tetragonal Cd1 Te1 (P42/mnm, No. 136) by r²SCAN+rVV10 -> density 5.47 g/cm^3; vs lab value: Cd1 Te1 (F-43m): density = 5.85 g/cm³ (polycrystal, hot-pressed)
tetragonal Al1 O4 V1 (I-4, No. 82) by r2SCAN -> density 1.93 g/cm^3
hexagonal Cu1 Ga2 Ti6 (P-62m, No. 189) by r2SCAN -> density 5.59 g/cm^3
tetragonal As4 Ni3 Rh1 Sr2 (P-4m2, No. 115) by r2SCAN -> density 7.13 g/cm^3
orthorhombic Bi1 Nb1 O4 (Cmc21, No. 36) by r2SCAN -> density 7.28 g/cm^3; vs lab value: Bi1 Nb1 O4 (phase not stated): density = 7.297 g/cm³ (from XRD lattice parameters)
monoclinic Ba2 La1 O6 Ta1 (P21/c, No. 14) by r2SCAN -> density 7.08 g/cm^3
AgGaCr2O8 (P-3) by r2SCAN -> density 4.23 g/cm^3
cubic CaTa2O6 by r2SCAN -> density 7.02 g/cm^3
hexagonal B4 Co11 Sm3 (P6/mmm, No. 191) by r2SCAN -> density 8.76 g/cm^3
tetragonal Fe2 La3 N6 (I4/mmm, No. 139) by r2SCAN -> density 6.87 g/cm^3
rhombohedral Bi6 O12 Sn1 (R-3, No. 148) by r2SCAN -> density 9.06 g/cm^3
tetragonal Ag1 Cu1 F6 Ir1 (P42nm, No. 102) by r2SCAN -> density 6.55 g/cm^3
orthorhombic Au2 Ca1 F8 (Pnnm, No. 58) by r2SCAN -> density 5.66 g/cm^3
beta-CuSe by r2SCAN -> density 6.02 g/cm^3; vs lab value: CuSe (P63/mmc): density = 5.99 g/cm³ (298 K)
tetragonal Hf1 Pd2 Zr2 (P4/mbm, No. 127) by r2SCAN (remark: elastically unstable) -> density 9.71 g/cm^3
cubic Ca7 Y1 (Fm-3m, No. 225) by r2SCAN -> density 1.85 g/cm^3
hexagonal Al1 Fe6 Ge1 (P-6m2, No. 187) by r2SCAN -> density 7.39 g/cm^3
Ba2Au3In4Ge (P-4m2) by r2SCAN -> density 8.79 g/cm^3
Sr3Fe2IrO9 (C2/m) by r²SCAN+U -> density 6.45 g/cm^3
tetragonal Mn1 O6 Ta1 Zr1 (P42nm, No. 102) by r²SCAN+U -> density 6.63 g/cm^3
BaCa2La (P4/mmm) by r2SCAN -> density 3.16 g/cm^3
trigonal In2 Sn7 (P-31m, No. 162) by r2SCAN -> density 7.20 g/cm^3
triclinic Cr1 O12 P3 Ti1 (P1, No. 1) by r²SCAN+U -> density 2.93 g/cm^3
Cu3Pd4O12 (Im-3) by r2SCAN -> density 6.68 g/cm^3